Calculated properties

r²SCAN+D3(BJ) predicts that bismuth monoiodide (BiI) [P6$_{3}$/mmc] has an average electron speed at the Fermi level of 4.652 10⁵ m/s and a relative total energy (C2/m phase taken as zero) of 884.0 meV atom⁻¹.

DFT (PBEsol) predicts that InAlO$_{3}$ [R32] (-3% biaxial strain in the (0001) plane) has a volume of 10 Å³/atom.

HSE06@PBE predicts that GaAlN$_{2}$ [P3m1] (-1.5% biaxial strain in the (0001) plane) has a calculated E$_{gap}$ of 3.8 eV.

DFT (PBEsol) gives ferroelectric lithium tantalate [R3c] a static k value of 41. In the lab, LiTaO3 (R3c) shows a static permittivity of 41.

DFT (PBEsol) gives cuprostibite (dicopper antimonide) (-1.5% uniaxial strain along [110]) an electronic density of states near the Fermi level (within about 0.2 eV) of 0.286 states/eV per atom, a total energy per atom referenced to zero strain of 1.018 meV atom⁻¹ and a longitudinal stress in uniaxial tension (+) or compression (−) of -1.461 GPa.

PET-OMAD-S (machine-learned potential) gives SbGa2AlN4 [Pm] a ΔE$_{f}$ of -0.3 eV/atom.

DFT (PBEsol) predicts that MnTi$_{2}$SnO$_{6}$ [R3] (-1% biaxial strain in the (0001) plane) has a lattice strain perpendicular to the (0001) planes of 0.979 %.

PBE+D3(BJ) gives rhombohedral molybdenum disulphide (at 0.5 GPa) a calculated E$_{gap}$ of 0.7 eV.

DFT (PBEsol) predicts that NaAg$_{4}$P$_{2}$ [R$\bar{3}$m] has a volume of 19 Å³/atom.

DFT (PBE) gives CoNi$_{7}$Si$_{4}$ [P$\bar{3}$m1] a volume of 11 Å³/atom.

DFT (PBEsol) gives In5GaP3As3 [Cm] (remark: doubtful: the gap is so narrow that the bands may be crossed or inverted) a calculated minimum direct energy gap of 0.118 eV.

WC predicts that HfO2 [P42/nmc] (-1% biaxial strain in the (110) plane) has a total energy per atom referenced to zero strain of 3.030 meV atom⁻¹ and a half-trace of the in-plane stress tensor (compression negative) of -4.659 GPa.

DFT (r2SCAN) gives AlCu [P$\bar{1}$] (-1% uniaxial strain along [001]) a unit-cell edge length a of 4.064 Å, a unit-cell edge length b of 6.326 Å, a cell parameter along the c axis of 6.269 Å, a mass per unit volume of 5.524 g/cm3, an average nearest-neighbor distance of 2.439 Å and a minimum distance from Al to its nearest neighbors of 2.376 Å. Experimentally, unstrained AlCu (body-centered orthorhombic) has a density of 5.13 g/cm³.

DFT (PBEsol) gives LaLi$_{2}$Al$_{3}$ [P6/mmm] (remark: without LO-TO splitting) a top zone-centre optical mode of 492 cm-1.

DFT (LDA) predicts that SnGe$_{3}$O$_{8}$ [C2/m] has a minimum distance from Sn to its nearest neighbors of 2.011 Å and a longest Sn–X distance (X = first-shell neighbor) of 2.023 Å.

DFT (PBE) gives GeSc$_{2}$SeTe$_{3}$ [Imm2] a calculated E$_{gap}$ of 0.3 eV.